## TiTaSi4 (F222), neutral Ta-on-Ti antisite, 36-atom cell
PBE results
mean outward relaxation of the nearest neighbours around the defect: 0.016 angstrom
maximum host-atom displacement Δr_max: 0.043 angstrom

## Bi6TeSe5 (P3m1), neutral selenium monovacancy (V_Se) (site 5 of 5), 36-atom supercell
PBE+D3(BJ) results
mean outward relaxation of the nearest neighbours around the defect: -0.133 angstrom
maximum host-atom displacement Δr_max: 0.138 angstrom

## Hg2TeSe (P-4m2), neutral mercury-on-selenium antisite defect (Hg_Se), 32-atom supercell
PBE results
mean outward relaxation of the nearest neighbours around the defect: 0.314 angstrom
maximum host-atom displacement Δr_max: 0.328 angstrom

## WMoN2 (P-6m2), neutral molybdenum monovacancy (V_Mo), 32-atom supercell
PBEsol results
mean outward relaxation of the nearest neighbours around the defect: 0.016 angstrom
maximum host-atom displacement Δr_max: 0.122 angstrom

## NbTaK2O6 (P4/mmm), neutral oxygen monovacancy (V_O) (next to 2 Ta), 30-atom supercell
LDA results
mean outward relaxation of the nearest neighbours around the defect: 0.147 angstrom
maximum host-atom displacement Δr_max: 0.193 angstrom

## HfZrO4 (HZO) (Cmmm), neutral hafnium monovacancy (V_Hf), 24-atom supercell
PBE results
mean outward relaxation of the nearest neighbours around the defect: 0.225 angstrom
maximum host-atom displacement Δr_max: 0.580 angstrom

## SnSiS2Se2 (C2), neutral silicon-on-tin antisite defect (Si_Sn), in-plane biaxial strain of +3%, (001)-oriented ({110} in the tetragonal setting), supercell size 30 atoms
PBEsol results
mean outward relaxation of the nearest neighbours around the defect: -0.271 angstrom
maximum host-atom displacement Δr_max: 0.288 angstrom

## Ti3TaSi4 (Pmmm), neutral tantalum-on-titanium antisite defect (Ta_Ti) (site 2 of 3), 32-atom supercell
PBEsol results
mean outward relaxation of the nearest neighbours around the defect: 0.024 angstrom
maximum host-atom displacement Δr_max: 0.047 angstrom

## AlIn3N4 (Pm), neutral indium monovacancy (V_In) (site 2 of 3), 32-atom supercell
PBE results
mean outward relaxation of the nearest neighbours around the defect: 0.123 angstrom
maximum host-atom displacement Δr_max: 0.248 angstrom

## Al2AsSb (P3m1), neutral Al vacancy (next to 3 As and 1 Sb), 36-atom cell
PBE results
mean outward relaxation of the nearest neighbours around the defect: -0.159 angstrom
maximum host-atom displacement Δr_max: 0.430 angstrom

## Cd2SeTe (P3m1), neutral Te vacancy, under +1.5% of biaxial strain in the (0001) plane, 36-atom cell
PBE results
mean outward relaxation of the nearest neighbours around the defect: -0.338 angstrom
maximum host-atom displacement Δr_max: 0.776 angstrom

## Zr3N4 (zirconium(IV) nitride) (I4_1/amd), neutral nitrogen monovacancy (V_N), 28-atom supercell
PBE results
mean outward relaxation of the nearest neighbours around the defect: 0.088 angstrom
maximum host-atom displacement Δr_max: 0.113 angstrom

## SnSiO4 (P-42_1m), neutral silicon monovacancy (V_Si), 24-atom supercell
PBEsol results
mean outward relaxation of the nearest neighbours around the defect: 0.134 angstrom
maximum host-atom displacement Δr_max: 0.336 angstrom

## Li5Cl4Br (I4/mmm), neutral lithium monovacancy (V_Li) (next to 6 Cl), 50-atom supercell
PBEsol results
mean outward relaxation of the nearest neighbours around the defect: 0.102 angstrom
maximum host-atom displacement Δr_max: 0.125 angstrom

## Ba4Cu2O3S3 (P1), neutral Ba vacancy (site 4 of 4), 36-atom cell
PBE results
mean outward relaxation of the nearest neighbours around the defect: 0.305 angstrom
maximum host-atom displacement Δr_max: 0.592 angstrom

## TiHf3N4 (Pmm2), neutral hafnium monovacancy (V_Hf) (site 1 of 3), 32-atom supercell
PBE results
mean outward relaxation of the nearest neighbours around the defect: 0.082 angstrom
maximum host-atom displacement Δr_max: 0.098 angstrom

## Nb2Ba4O9 (P6_3/m), neutral barium monovacancy (V_Ba) (site 1 of 3), 30-atom supercell
PBEsol results
mean outward relaxation of the nearest neighbours around the defect: 0.108 angstrom
maximum host-atom displacement Δr_max: 0.242 angstrom

## Ag3Ca3AsP2 (P3), neutral phosphorus monovacancy (V_P) (next to 6 Ag and 3 Ca), 27-atom supercell
r2SCAN results
mean outward relaxation of the nearest neighbours around the defect: -0.074 angstrom
maximum host-atom displacement Δr_max: 0.102 angstrom

## CoVSi (I-4m2), neutral vanadium monovacancy (v_V), -1% biaxial strain in the (001) plane of the ordered structure, 24-atom supercell
PBEsol results
mean outward relaxation of the nearest neighbours around the defect: -0.026 angstrom
maximum host-atom displacement Δr_max: 0.050 angstrom

## buetschliite (CaK2C2O6), neutral carbon monovacancy (V_C), 33-atom supercell
r2SCAN results
mean outward relaxation of the nearest neighbours around the defect: -0.035 angstrom
maximum host-atom displacement Δr_max: 0.621 angstrom

## Ge3Si5 (Cm), neutral silicon monovacancy (V_Si) (site 4 of 5), 32-atom supercell
PBE results
mean outward relaxation of the nearest neighbours around the defect: -0.262 angstrom
maximum host-atom displacement Δr_max: 0.349 angstrom

## InPd (P4/mmm), neutral indium monovacancy (V_In), 32-atom supercell at +1% (001) epitaxial strain
PBE results
mean outward relaxation of the nearest neighbours around the defect: 0.088 angstrom
maximum host-atom displacement Δr_max: 0.166 angstrom

## NbZrC2 (R-3m), neutral carbon monovacancy (V_C), 28-atom supercell
r2SCAN results
mean outward relaxation of the nearest neighbours around the defect: 0.097 angstrom
maximum host-atom displacement Δr_max: 0.127 angstrom

## In2AsSb (P-4m2), neutral In-on-Sb antisite, 32-atom cell
PBE results
mean outward relaxation of the nearest neighbours around the defect: -0.019 angstrom
maximum host-atom displacement Δr_max: 0.108 angstrom

## TaMoN2 (P-3m1), neutral Ta-on-Mo antisite (site 1 of 2), 32-atom cell
PBE results
mean outward relaxation of the nearest neighbours around the defect: 0.000 angstrom
maximum host-atom displacement Δr_max: 0.023 angstrom

## CoNiSi4 (R-3m), neutral Si vacancy (10-fold site), 24-atom cell
PBEsol results
mean outward relaxation of the nearest neighbours around the defect: -0.003 angstrom
maximum host-atom displacement Δr_max: 0.022 angstrom

## SnZn2GeO6 (R3), neutral tin monovacancy (V_Sn), 40-atom supercell
PBE results
mean outward relaxation of the nearest neighbours around the defect: 0.144 angstrom
maximum host-atom displacement Δr_max: 0.461 angstrom

## Bi4Se3Te3 (Cm), neutral tellurium monovacancy (V_Te) (site 1 of 3), 30-atom supercell
r²SCAN+D3(BJ) results
mean outward relaxation of the nearest neighbours around the defect: -0.204 angstrom
maximum host-atom displacement Δr_max: 0.310 angstrom

## GeSi2N4 (Pm), neutral nitrogen monovacancy (V_N) (site 1 of 8), 28-atom supercell
PBEsol results
mean outward relaxation of the nearest neighbours around the defect: -0.080 angstrom
maximum host-atom displacement Δr_max: 0.426 angstrom

## In2Pt (Fm-3m), neutral platinum-on-indium antisite defect (Pt_In), 24-atom supercell
PBEsol results
mean outward relaxation of the nearest neighbours around the defect: -0.013 angstrom
maximum host-atom displacement Δr_max: 0.068 angstrom

## TiTaAl2 (Amm2), neutral Ta vacancy (site 3 of 3), 24-atom cell
PBEsol results
mean outward relaxation of the nearest neighbours around the defect: -0.031 angstrom
maximum host-atom displacement Δr_max: 0.081 angstrom

## ZnCdSi2O6 (R3), neutral cadmium-on-zinc antisite defect (Cd_Zn), 40-atom supercell
PBEsol results
mean outward relaxation of the nearest neighbours around the defect: 0.093 angstrom
maximum host-atom displacement Δr_max: 0.093 angstrom